Calculated properties

(0001)-oriented β-Si3N4 capped with Cl and NH at respective areal densities of 6.0 and 6.0 per nm², etch step (*N)SiCl3 + Cl2(g) → *NCl + SiCl4(g) (Cl2 breaking the last Si-N back bond; once the site has reacted with 2 HCl), cell area 1.50 nm² by transition-state theory on rev-vdW-DF2//r²SCAN+rVV10 (remark: r2SCAN+rVV10 missed its lab check on barriers; a lower path may exist; includes the strain of a crowded layer) → log10 of the rate of crossing the barrier in s⁻¹ (from the gas at 1 Torr, per free site, 25 °C) -24.6, log10 of the rate of crossing the barrier in s⁻¹ (from the gas at 1 Torr, per free site, 250 °C) -13.1, log10 of the rate of crossing the barrier in s⁻¹ (from the gas at 1 Torr, per free site, 600 °C) -6.8, log10 of the rate constant of crossing the barrier in s⁻¹ (from the adsorbed state, 25 °C) -18.3, log10 of the rate constant of crossing the barrier in s⁻¹ (from the adsorbed state, 250 °C) -5.5
iPr-amd adsorbed on Al/Cu-terminated θ-CuAl2(101), iPr-amd: N,N'-diisopropylacetamidinate by RPBE//rev-vdW-DF2 (remark: the same calculation in rev-vdW-DF2 missed its lab check) → formation energy (against CH4(g), NH3(g) and H2(g)) 8.27 eV
a-In–Ga–Zn–O with cation ratio In:Ga:Zn = 5:1:6, O atom (of a hydroxyl; neighbours Zn at 1.98 Å (which has 4 O), Zn at 2.00 Å (4 O), In at 2.20 Å (5 O); H at 1.007 Å; 1.01 Å from the defect) at interstitial H (charge +1; as a hydroxyl; nearest metals Zn at 2.4 Å, Zn at 2.4 Å, In at 2.6 Å, Ga at 2.7 Å and In at 2.9 Å), broadened by 1 eV, energy scale aligned to the experimental peak of ZnO by r²SCAN with half a core hole (remark: such values missed their lab check; a learned potential made the glass) → onset of the O K-edge absorption (where the cross-section reaches 0.25 Mb) 533.83 eV, centroid of the O K-edge absorption (over 528 to 548 eV) 540.30 eV, peak energy of the O K-edge absorption (1st of 2 peaks) 538.3 eV, peak energy of the O K-edge absorption (2nd of 2 peaks) 541.5 eV
HfZrO4 in Pc, La on Hf's site next to Ta on Hf's site, polar orthorhombic phase, Hf and Zr in alternate (001) planes, charge +1, spin 1/2, about C1 symmetry, nucleus: Zr with 7 O at 2.03 to 2.29 Å, 4.03 Å from the atom with the most spin by r²SCAN on HSE06 geometries (remark: a lower, rearranged state exists; the isotropic part is numerically unsure by about 3 MHz; the isotropic part lacks core polarization; in a test radical the isotropic part was over 25% off the all-electron value) → isotropic ⁹¹Zr hyperfine coupling a -11.8 MHz
association complex formed by Ir(CH3)F5 and Al(CH3)3 in the gas phase before they exchange ligands to yield Ir(CH3)2F4 and Al(CH3)2F, 2S + 1 = 4 by ωB97X-D3(BJ) → Ir-F distance (bond that the reaction breaks) 2.27 Å, Ir-F Mayer bond order (bond that the reaction breaks) 0.14, Al-C distance (bond that the reaction breaks) 2.36 Å, Al-C Mayer bond order (bond that the reaction breaks) 0.46, Ir-C distance (bond that the reaction forms) 3.99 Å, Ir-C Mayer bond order (bond that the reaction forms) 0.00
layered hexagonal phase of ZnO with a beryllium cation fraction of 25%, constrained to stay flat, film constrained in plane to the (0001) net of the wurtzite phase, equibiaxial strain +2%, alloy modeled by one Zn36Be12O48 SQS by LDA (remark: not checked against measurements) → lattice constant a 3.115 Å, lattice constant c 4.746 Å
clean rutile SnO2(110), ordered monolayer of the phosphonic acid C12H24F3O3P (R-PO(OH)2 → RPO3H* + H*, R = 12,12,12-trifluorododecyl, H* on a surface anion), areal density 4.66 nm⁻², 2-molecule supercell by BEEF-vdW on rev-vdW-DF2 geometries (remark: this kind of calculation missed its lab check; sensitive to the slab's thickness; such changes were mostly too negative; not every molecule is bonded to the surface) → change in work function on coating (the step in the vacuum level, with no band bending) -0.16 eV
clean rutile GeO2(110), ordered monolayer of the alcohol C8H18O (R-OH → RO* + H*, R = octyl, H* on a surface anion) by r²SCAN+rVV10 on rev-vdW-DF2 geometries (remark: this kind of calculation missed its lab check; sensitive to the slab's thickness; at one density or more, protons moved, so the layer isn't quite the equation's product) → packing density with the lowest energy per molecule (out of 2.8, 3.74 and 4.2) 2.80 molecules/nm²
β-gallia, lithium-lithium pair (Li_i–Li_Ga), q = 0, S = 1/2, 4-fold coordinated Ga site with a mean O–Ga distance of 1.84 Å, approximate C1 symmetry by DD-PBE0 on HSE06 geometries (remark: a lower, rearranged state exists) → net spin on all the Ga atoms -0.02 electrons, net spin on all the Li atoms 0.00 electrons, net spin on all the O atoms 1.02 electrons
In-Ga-O in the amorphous phase (In:Ga at. ratio 1:2), O atom (neighbours Ga at 1.91 Å (which has 5 O), Ga at 2.00 Å (5 O), In at 2.10 Å (5 O)), sample 3, generated by quenching, no defect introduced, smeared by 1 eV, energy axis anchored to the peak position measured for ZnO by r²SCAN with a full core hole (remark: such values missed their lab check; a learned potential made the glass) → onset of the O K-edge absorption (where the cross-section reaches 0.25 Mb) 531.77 eV, centroid of the O K-edge absorption (over 528 to 548 eV) 538.79 eV, peak energy of the O K-edge absorption (1st of 5 peaks) 533.3 eV, peak energy of the O K-edge absorption (2nd of 5 peaks) 534.9 eV, peak energy of the O K-edge absorption (3rd of 5 peaks) 538.0 eV, peak energy of the O K-edge absorption (4th of 5 peaks) 540.8 eV
one H atom on a suspended h-BN monolayer with a V_B whose 3 rim atoms are O-substituted, at the top of the permeation barrier by r²SCAN+rVV10 → harmonic wavenumber of the guest with the sheet held still (highest mode) 1675 cm-1, harmonic wavenumber of the guest with the sheet held still (2nd highest mode) 1012 cm-1
α-quartz silicon dioxide, tin-aluminum pair (Sn_Si–Al_Si), charge +1, spin 1, about C1 symmetry, nucleus: Sn with 4 O at 1.87 to 2.05 Å, part of the defect, 2.05 Å from the atom with the most spin by PBEsol on HSE06 geometries (remark: HSE06, which gave the structure, may spread the hole too far) → net spin on the atom (in its Voronoi cell) -0.006 electrons
a-In–Ga–Zn–O with cation ratio In:Ga:Zn = 4:1:1, H atom (neighbours In at 1.77 Å (which has 4 O), Zn at 1.96 Å (4 O); nearest O at 2.38 and 2.48 Å) at interstitial H (charge -1; as H on metal; nearest metals In at 1.8 Å, Zn at 2.0 Å, In at 2.6 Å, Ga at 3.0 Å and Ga at 3.2 Å) by HSE06 on r²SCAN geometries (remark: such values missed their lab check, which had only other elements; a learned potential made the glass; usually not the lowest form at this charge) → quadrupole coupling C_Q of ²H 0.057 MHz, field-gradient asymmetry η 0.18
near-interface O vacancy in Al2O3/GaN(0001), 4.8 Å into the amorphous Al2O3 from interface 1, the Ga face, (0001), of GaN against Al2O3, total charge +2, reaction: H in the O vacancy + H on a nearby anion → the vacancy + H2 by HSE06 + transition-state theory with a kT/h prefactor (remark: one path at one site in one model; not checked against measurements) → log10 of the zero-point-corrected forward rate per second (at 125 °C) -0.4, log10 of the zero-point-corrected forward rate per second (at 400 °C) 5.3, log10 of the zero-point-corrected reverse rate per second (at 125 °C) 9.5, log10 of the zero-point-corrected reverse rate per second (at 400 °C) 11.1
α-Al2O3 in R-3c, C on O's site next to Ge on Al's site, charge +1, spin 1, about C1 symmetry, nucleus: Al with 5 O at 1.79 to 1.99 Å and 1 C at 2.19 Å, 2.19 Å from the atom with the most spin by HSE06 (remark: the sign means little, as η is near 1) → quadrupole coupling eQVzz/h of ²⁷Al 4.05 MHz, field-gradient asymmetry η 0.92
scission of Al(CH3)Cl* into AlCl* and CH3* on Al-terminated ZrAl3 (110) in the D0₂₃ (ZrAl3-type) structure by RPBE//rev-vdW-DF2 (remark: this method puts whole depositions too far uphill) → reaction energy (each species adsorbed separately) 0.32 eV
aluminum in place of an titanium atom in amorphous Ti35Al15N50, site average by RPBE on r²SCAN geometries (remark: not checked against measurements; a learned potential made the glass; sites were chosen for an easy hop of the host's atom) → binding energy to a neighbouring Ti vacancy (positive if they attract) -0.05 eV, activation energy of the vacancy hop relative to Ti's own (barrier difference less binding) -0.26 eV
a-In–Ga–Zn–O with cation ratio In:Ga:Zn = 2:1:1, O atom (bonded to 2 In and 1 Ga; 3.60 Å from the defect) at an O vacancy holding one H (charge -1; as H on metal; the missing O was bonded to 1 In, 1 Ga and 1 Zn; nearest metals Ga at 1.5 Å, In at 1.8 Å, Zn at 2.1 Å, In at 3.6 Å and In at 3.6 Å) by LAK on r²SCAN geometries (remark: such values missed their lab check; a learned potential made the glass; it may ionize in a larger cell; metals trap two of the electrons, and in HSE06 such forms are almost never as stable as charge +1) → quadrupole coupling C_Q of ¹⁷O 4.70 MHz
the gas-phase dissociative electron attachment e⁻ + V(NtBu)F3 → VF3⁻ + NtBu by B2GP-PLYP-D3(BJ)//ωB97X-D3(BJ) (remark: not checked against measurements) → thermochemical threshold energy at 0 K 2.96 eV
AlIr in Pm-3m, cubic, V_Ir–I complex, I neighbouring 8 Al and 6 Ir, vacancy creation included, I from HI precursor giving off H2, Ir removed to its elemental phase by r2SCAN (remark: not checked against measurements; the real crystal is probably full of vacancies, unlike this ideal one) → solution energy (without zero-point energy) 8.78 eV, solution energy (with zero-point energy) 8.79 eV
SiC (silicon carbide) in P63mc, hexagonal, Sc dopant on the Si sublattice at the C core of the 90° Shockley partial on the basal plane, 4H polytype, Burgers vector 1/3⟨1-100⟩, line along ⟨11-20⟩, glide plane (0001), core structure: glide set, with the double-period reconstruction, one defect per 12.3 Å of line by HSE06 on r²SCAN geometries (remark: the same calculation in r2SCAN missed its lab check in Si) → binding energy to the dislocation (positive if they attract, charge -1) 1.21 eV, binding energy to the dislocation (positive if they attract, charge 0) 2.00 eV
O2 adsorbed on a free monolayer of MoSe2, coverage 0.66 per nm², intact by ωB97M-V//r²SCAN+rVV10 (remark: not checked against measurements; at best metastable, as a reacted form is lower in r2SCAN+rVV10) → adsorption energy (negative if bound) -0.11 eV
a-ZnSnO3, reaction Zn-O + H2O → Zn-OH + H-O of one molecule with one Zn-O bond, at one 1.98 Å bond picked for a low product, with the attacked Zn bonded to 5 O, and the leaving O to 2 Zn and 2 Sn at angles of 94°, 102° and 108° to the bond by r²SCAN+rVV10 (remark: barely checked against measurements; a learned potential made the glass; other bonds change too; probably about 0.2 eV too low, to judge by coupled cluster on molecules; the search is unsure in glasses with a metal; includes the molecule's move from another atom, where it may react more easily; the attacked bond doesn't fully break) → activation barrier (from the molecule's lowest state beside the bond) 1.59 eV
N interstitial near the amorphous Al2O3/amorphous InGaZnO4 interface, 1.1 Å into the amorphous InGaZnO4 from interface 1, bonded to 1 Ga + 2 O at charge +3, bonded to 1 Al + 1 Ga + 1 O + 1 Zn at charge -1, Fermi level at the VBM of amorphous InGaZnO4, against N2 molecules by HISS (remark: one site in one model; not checked against measurements) → formation energy (charge +2) -2.05 eV, formation energy (charge +1) 0.26 eV, formation energy (charge 0) 2.97 eV, formation energy (charge -1) 6.03 eV